Simulation summary

tetragonal Zr4RhGa (I422, no. 97) was studied in r2SCAN, where its crystallographic density D_x equals 7.471 g/cc, its average distance from each atom to its closest neighbor equals 2.791 Å, its a equals 6.683 Å, its lattice constant c equals 5.350 Å and its ⟨d_NN⟩ (Rh site, 10-fold coordination) equals 2.814 Å.